Computed values

## GaGeBi [R-3m]
LDA results
density of states within about 0.2 eV of the Fermi level: 0.166 states/eV per atom
shear modulus (Hill average): 25.33 GPa
Young's modulus (Hill average): 65.23 GPa
elastic constant C11: 84.08 GPa
elastic constant C12: 37.65 GPa
elastic constant C13: 27.79 GPa